According to DFT (r2SCAN), Mg6Rh5Cu (space group #71) has a ρλ figure of merit along the worst transport axis of 13.5 ×10⁻¹⁶ Ω m².
At the r2SCAN+rVV10 level, CaZrSb2 (space group #166) shows a ρλ figure of merit along the worst transport axis of 66.4 ×10⁻¹⁶ Ω m².
At the DFT (r2SCAN) level, SrAg3Al2 (space group #63) shows a ρλ figure of merit along the worst transport axis of 23.6 ×10⁻¹⁶ Ω m².
At the DFT (r2SCAN) level, CaY2Ge2 (space group #127) shows a ρλ figure of merit along the worst transport axis of 43.9 ×10⁻¹⁶ Ω m².
At the r2SCAN+U level, MnIrAsO6 (space group #163) shows a ρλ figure of merit along the worst transport axis of 217 ×10⁻¹⁶ Ω m² and a spin polarization of the current of 100 %.
According to DFT (r2SCAN), CaAu8Al4 (space group #139) has a ρλ figure of merit along the worst transport axis of 15.1 ×10⁻¹⁶ Ω m².
According to r2SCAN+rVV10, Ca3In2Bi4 (space group #58) has a ρλ figure of merit along the worst transport axis of 764 ×10⁻¹⁶ Ω m².
According to DFT (r2SCAN), Pd8GaSb2 (space group #71) has a ρλ figure of merit along the worst transport axis of 22.5 ×10⁻¹⁶ Ω m².